crystal & space group & system & theory & remark & result \\
\hline
HfO2 & Pca2_1 & pair made of an Al atom occupying a Hf lattice site and a Si atom occupying a Hf lattice site, in its lowest form at each charge & HSE06 & not checked against measurements & Fermi level above EV at which the stable charge state changes between -1 and -3, for a hydrostatic volume change of -1.5% 5.276 eV; Fermi level above EV at which the stable charge state changes between -1 and -3, for a hydrostatic volume change of +1.5% 5.115 eV; thermodynamic transition level ε(-1/-3) relative to the valence band maximum under -2% biaxial strain in the (001) plane 5.353 eV; thermodynamic transition level ε(-1/-3) relative to the valence band maximum under +2% biaxial strain in the (001) plane 5.027 eV; ε(-1/-3) − E_VBM under [100] uniaxial stress at -1% strain 5.158 eV; ε(-1/-3) − E_VBM under [100] uniaxial stress at +1% strain 5.229 eV \\
α-Al2O3 & - & pair made of a Ge atom occupying an Al lattice site and a La atom occupying an Al lattice site, in its lowest form at each charge & HSE06 & the supercell may bias an open shell's anisotropy; not checked against measurements & Fermi level above EV at which the stable charge state changes between +2 and +1, for a hydrostatic volume change of -1.5% 0.473 eV; Fermi level above EV at which the stable charge state changes between +2 and +1, for a hydrostatic volume change of +1.5% 0.522 eV; thermodynamic transition level ε(+2/+1) relative to the valence band maximum under -2% biaxial strain in the (001) plane 0.514 eV; thermodynamic transition level ε(+2/+1) relative to the valence band maximum under +2% biaxial strain in the (001) plane 0.290 eV; (+2/+1) charge transition level above the VBM at -1% strain under uniaxial stress along [100], most favorable defect orientation 0.520 eV; (+2/+1) charge transition level above the VBM at +1% strain under uniaxial stress along [100], most favorable defect orientation 0.490 eV \\